At the DFT-r2SCAN level, Cu$_2$BeSiSe$_4$ (I$\bar{4}$) shows a net spin moment of 0.00 μB per atom.